Computed values

crystal & space group & system & theory & remark & result \\
\hline
cubic Rh$_{7}$V & Fm$\bar{3}$m & - & r²SCAN+SOC & - & average DOS within approximately ±0.4 eV of the Fermi level 1.053 states/eV per atom \\
monoclinic AlBiTe$_{3}$(010) & P2$_{1}$/m & 12.4 Å thick layer & HSE06 & - & computed lowest direct bandgap 1.726 eV \\
BeY3CrS7 & P63 & - & LDA & not the ground state & maximum local spin moment 2.614 Bohr magnetons \\
1T-vanadium(IV) selenide & - & - & r²SCAN+D3(BJ) & - & average DOS within approximately ±0.4 eV of the Fermi level 0.583 states/eV per atom; spin polarization around the Fermi energy 78.43 %; maximum local spin moment 1.313 Bohr magnetons \\
orthorhombic CdPbSnTe$_{3}$(010) & Imm2 & 12.6 Å thick layer & r2SCAN & - & E$_{surf}$ 0.2 J/m^2 \\
rhombohedral CaHfN$_{2}$ & R$\bar{3}$m & - & vdW-DF & - & volume per atom 14 Å3/atom \\
Sr3Nb4O12 & Im-3 & Hf substituting for Nb, 1 in 8 & r²SCAN+SOC & - & average DOS within approximately ±0.4 eV of the Fermi level 0.169 states/eV per atom \\
monoclinic In$_{8}$S$_{3}$Se & Cm & - & PBEsol & - & average DOS within approximately ±0.4 eV of the Fermi level 0.273 states/eV per atom; Γ-point frequency of the computational cell's topmost phonon branch 193.8 1/cm; enthalpy of mixing ΔH$_{mix}$ from the Cmcm end members In$_{2}$Se and In$_{2}$S 2.692 meV atom⁻¹ \\
monoclinic Mg$_{5}$P$_{8}$ & C2/m & Ca-for-Mg substitution (CaMg) (site 3 of 3), substitution level 1/10 & optB88-vdW & doubtful: it includes the strain energy of another functional's geometry & substitutional energy -1.2 eV \\
BaInGe & P3m1 & (11-20) surface, 11.4 Å film & PBEsol & - & average DOS within approximately ±0.2 eV of the Fermi level 0.521 states/eV per atom \\
rhombohedral CoFe$_{7}$SnTa$_{3}$ & R3m & - & r2SCAN & - & average DOS within approximately ±0.4 eV of the Fermi level 0.833 states/eV per atom; spin polarization around the Fermi energy 2.88 %; maximum local spin moment 2.343 Bohr magnetons \\
rhombohedral Pt$_{2}$Sn$_{3}$(10$\bar{1}$1) & R$\bar{3}$c & 5.6 Å thick layer & PBEsol & - & E$_{surf}$ 0.8 J/m^2 \\
WIr2Ga & P4/mmm & (110) surface, 6.0 Å film & HSEsol+SOC & - & computed electronic band gap 0.0 eV \\
CsK3Li2Sb2 & Pm & - & HSE06 & - & formation energy -0.5 eV/atom \\
tetragonal CaLaSe$_{2}$ & I4$_{1}$/amd & - & v2-sregTM & - & average DOS within approximately ±0.2 eV of the Fermi level 0.408 states/eV per atom \\
orthorhombic Cl$_{3}$CrCs$_{2}$I$_{3}$In & Fmm2 & - & PBEsol & - & formation energy -1.3 eV/atom \\
HP2-silicon(IV) sulfide & - & - & PBEsol & - & computed width of the largest electronic gap close to E$_{F}$ 2.550 eV; computed E$_{LUMO}$ − E$_{HOMO}$ 2.550 eV \\
monoclinic Cu$_{3}$FeSb$_{4}$Te$_{4}$ & Pm & - & PBEsol & not the ground state & average DOS within approximately ±0.4 eV of the Fermi level 0.392 states/eV per atom; spin polarization around the Fermi energy -46.01 %; Voigt–Reuss–Hill shear modulus 19.02 GPa; Hill-averaged Young's modulus 50.82 GPa; Γ-point frequency of the computational cell's topmost phonon branch 247.3 1/cm; maximum local spin moment 2.294 Bohr magnetons \\
Mg2Zn3Se5 & I-4m2 & (100) surface, 4.1 Å film & r2SCAN & - & VBM depth below vacuum 6.3 eV \\
Ti3Co4Al & Fmmm & - & r2SCAN & - & net magnetic moment μ 0.4 μB per atom \\
orthorhombic Ag$_{2}$AuSn & Cmcm & - & PBEsol & doubtful: the cell and its end members may not have kept one structure & enthalpy of mixing ΔH$_{mix}$ from the Cmcm end members Au$_{3}$Sn and Ag$_{3}$Sn -18.70 meV atom⁻¹ \\
rhombohedral GeLa$_{2}$MgO$_{6}$ & R$\bar{3}$ & C-for-O substitution (CO), 16.7% C-doped & LAK & - & total magnetic moment per cell 2 Bohr magnetons; maximum local spin moment 0.800 Bohr magnetons \\
monoclinic Pt$_{4}$Si$_{4}$Ti$_{3}$ & C2/m & Sn-for-Si substitution (SnSi) (next to 6 Pt and 3 Ti), substitution level 1/12 & r²SCAN+SOC & - & average DOS within approximately ±0.4 eV of the Fermi level 0.501 states/eV per atom \\
monoclinic SSe$_{3}$SnTa & Pm & 2D sheet, N = 2 layers & r²SCAN+D3(BJ) & - & cleavage energy E$_{cl}$ 0.4 J/m^2 \\